Calculated properties

According to r²SCAN+U, BaV2(P2O7)2 (P-1) (remark: the magnetic order is undecided) has a magnetic moment of 0.2 μB/atom.

At the DFT-r2SCAN level, NaUOsO6 (P-31c) shows a magnetic moment of 0.0 μB/atom.

According to DFT-r2SCAN, BaLaFe8 (I4/mmm) has a magnetic moment of 2.1 μB/atom.

According to DFT-r2SCAN, ZrCo5 (P6/mmm) has a magnetic moment of 1.2 μB/atom.

According to DFT-PBEsol, LiLuPtIn (F-43m) has a magnetic moment of 0.0 μB/atom.

At the HSEsol level, CsPbBr3 (R-3) shows a magnetic moment of 0.0 μB/atom.

According to DFT-HSE06, RbGeIO6 (P312) has a magnetic moment of 0.0 μB/atom.

According to DFT-r2SCAN, LiNbF6 (C222_1) has a magnetic moment of 0.0 μB/atom.